DFT results

beta-Si3N4 in P63/m, C on Si's site next to interstitial H, charge +1, C1 symmetry, atom: the defect's H, with 1 N as neighbours | r2SCAN | H···N distance to the nearest acceptor that the N–H bond points toward 2.08 Å | N···N distance to the nearest acceptor that the N–H bond points toward 2.82 Å | ∠N–H···N (nearest acceptor faced by N–H) 130 °